With PBEsol0, we obtain for ordered In0.5Ga0.5Se0.875Te0.125 [P3m1, trigonal] a calculated lowest direct bandgap of 1.509 eV.
With PBEsol0, we obtain for antiperovskite GeOSr3 [Pnma, orthorhombic] (uniaxially strained by +2.4% along [010], zero transverse strain) (remark: doubtful: the k-mesh, or the interpolation on it, may be too coarse) a calculated lowest direct bandgap of 1.381 eV.
With LDA, we obtain for Cs2Te5 [C2/m, monoclinic] (using the Rb2Te5 cell parameters) a calculated lowest direct bandgap of 0.617 eV.
Calculations on B2Ca2O7Si [P-421m, tetragonal] (ε_[100] = +2%, uniaxial) with GGA-PBEsol yield a calculated lowest direct bandgap of 5.887 eV.